With DFT (PBEsol), we obtain for tetragonal Nb2Tl (#139) a density of states within about 0.2 eV of the Fermi energy of 0.830 states/eV per atom and an avg. Fermi velocity v_F of 3.396 10⁵ m/s.

With r²SCAN+D3(BJ)-ATM, we obtain for B6Sb5P (P31m) (remark: without LO-TO splitting) a highest optical phonon frequency at Γ of 696 cm⁻¹.

Calculations on tetragonal manganese diantimonide (#140) with r²SCAN+rVV10 yield a net magnetization of 1.11 μB/atom.

Calculations on CsK2BiF6 (R3) (at 3 GPa) with DFT (PBEsol) yield a lowest optical phonon frequency at Γ (imaginary shown as negative) of 64.49 cm⁻¹, a one-third of the trace of the high-frequency dielectric tensor of 2.404, a long-wavelength index of refraction (isotropic average) of 1.550 and an optical anisotropy Δn (n_e − n_o) of -0.026.

With DFT (PBEsol), we obtain for trigonal LiYSe2 (#164) a stiffness matrix element C13 of 11.76 GPa, a stiffness matrix element C33 of 81.03 GPa, a stiffness matrix element C44 of 19.90 GPa, a Poisson's ratio (Voigt–Reuss–Hill average) of 0.230, a speed of sound (longitudinal, polycrystalline) of 4.122 km s⁻¹ and a transverse sound velocity v_t of the polycrystalline aggregate of 2.442 km s⁻¹.

With SevenNet-l3i5+D3(BJ) (machine-learned potential), we obtain for trigonal Hf2TiS4Se2 (#156) (at the lattice parameters of Hf2SnS4Se2) a lowest optical phonon frequency at Γ (imaginary shown as negative) of 17.98 cm⁻¹.

With DFT (r2SCAN), we obtain for trigonal Hf2V4CN5 (#156) an atomic volume of 9.7 Å^3/atom.

Calculations on orthorhombic TaRu (#59) (at the lattice parameters of MoRu) with HSEsol yield a density of states within about 0.4 eV of the Fermi energy of 0.846 states/eV per atom.

Calculations on Zr2RuSi2 (Immm) (-1% uniaxial strain along [001]) with PET-OMat-S (machine-learned potential) yield a strain energy of 1.373 meV per atom and a σ (uniaxial, tension positive) of -2.571 GPa.

With optB88-vdW, we obtain for TaPd6Sb (P4/mmm) an atomic volume of 16.2 Å^3/atom.

With DFT (r2SCAN), we obtain for monoclinic ordered AcLuTe2.5S0.5 (#8) (-2.4% biaxial strain parallel to (010), zero out-of-plane strain) a ⟨d_NN⟩ of 2.955 Å, a minimum distance from Te to its nearest neighbors of 2.863 Å and a longest Te–neighbour distance in the first coordination sphere of 3.520 Å.

Calculations on tetragonal Mg2ScCu3 (#123) with DFT (r2SCAN) yield a calculated electronic band gap of 0.00 eV.

Calculations on triclinic ordered Ag2ZnSiSe1.5S2.5 (#1) ([100] axis strained uniaxially by +3%) with hybrid DFT (HSE06) yield a calculated electronic band gap of 2.45 eV.

Calculations on Cd3InAlS6 (R3m) (on the lattice of Zn3InAlS6) with optB88-vdW+U (remark: doubtful: the gap is so narrow that the bands may be crossed or inverted) yield a calculated minimum direct energy gap of 0.092 eV.

With DFT (PBEsol), we obtain for rhombohedral Ba3Be3AsP2H3 (#146) (remark: without LO-TO splitting) a highest optical phonon frequency at Γ of 1478 cm⁻¹.

With DFT (PBEsol), we obtain for cubic ScPt7 (#225) an atomic volume of 15.3 Å^3/atom.

With AM05, we obtain for spinel Zn2SnO4 (Fd-3m) a lowest optical phonon frequency at Γ (imaginary shown as negative) of 99.45 cm⁻¹.

Calculations on rhombohedral CdAlBiS (#160) with AK13 yield an average electron effective mass of 0.14 m_e.

With PET-MAD-S 1.6+D3(BJ) (machine-learned potential), we obtain for monoclinic ordered AuGaSe1.5Te0.5 (#5) an E_form of -0.35 eV atom⁻¹.

With hybrid DFT (HSE06), we obtain for Ba2CaAl (P4mm) a stiffness matrix element C13 of 10.39 GPa, a stiffness matrix element C33 of 19.44 GPa, a stiffness matrix element C44 of 7.82 GPa, a Poisson's ratio (Voigt–Reuss–Hill average) of 0.249, a speed of sound (longitudinal, polycrystalline) of 2.851 km s⁻¹ and a transverse sound velocity v_t of the polycrystalline aggregate of 1.647 km s⁻¹.

With SevenNet-0 (machine-learned potential), we obtain for orthorhombic HfNi4Ga (#65) a bulk modulus K of 179 GPa.

Calculations on tetragonal PdNi2In (#123) with r²SCAN+rVV10 yield a net magnetization of 0.21 μB/atom.

With r²SCAN+rVV10, we obtain for hexagonal SnWS2Te2 (#187) an atomic volume of 24.0 Å^3/atom.

With hybrid DFT (HSE06), we obtain for tetragonal ordered Hf0.5Ti0.5SiO4 (#119) (remark: doubtful: it includes the strain energy of another functional's geometry) a mixing enthalpy with respect to I41/amd HfSiO4 and I41/amd TiSiO4 of 17.06 meV per atom.